First-principles data

Formula; Case; Functional; Remark; Result
t-HfO₂ (101) slab in vacuum (P42/nmc, 6 cation layers); indexed on a 3.6 × 3.6 × 5.2 Å cell, bare, doped with 1 Ti for Hf per 45 Å² cell, dopants in the second cation layer; PBEsol on r²SCAN+rVV10 geometries; "not checked against measurements; the doped film is only metastable"; "solution energy (taking up rutile TiO2 and giving off monoclinic HfO2) 0.080 eV per Ti; change on doping in the vacuum-level step (face near the dopants minus far face) -0.01 eV"
isolated slab with 6 metal-atom layers built from bulk ferroelectric Pca21 ZrO₂ in the (001) orientation; 1 Ti_Zr per 1×2 surface cell (53 Å²) in cation layer 1 from the P− surface, 2 × (OH⁻ on P+, H⁺ on P−) adsorbed per cell, polar axis ∥ [001]; r²SCAN+rVV10; not checked against measurements; solution energy (taking up rutile TiO2 and giving off monoclinic ZrO2) -0.308 eV per Ti
t-Hf₀.₅Zr₀.₅O₂ (101) slab in vacuum (P42/nmc, 6 cation layers); indexed on a 3.6 × 3.6 × 5.2 Å cell, Hf and Zr in alternate planes, bare, doped with 1 Ti for Hf per 45 Å² cell, dopants in the middle layers; r²SCAN on r²SCAN+rVV10 geometries; not checked against measurements; "solution energy (taking up rutile TiO2 and giving off monoclinic HfO2) 0.158 eV per Ti; magnitude of the change on doping in the vacuum-level step 0.02 eV"